Simulation summary

Formula, Space group, System, Theory, Remark, "Near-Fermi-level density of states (DOS, window half-width ≈ 0.2 eV) [states/eV per atom]", DOS spin polarization near E_F [%]
PuOs2Si2(100) surface, "I4/mmm, No. 139", 4.1 Å thick film, r2SCAN meta-GGA, doubtful, 0.778, 27.64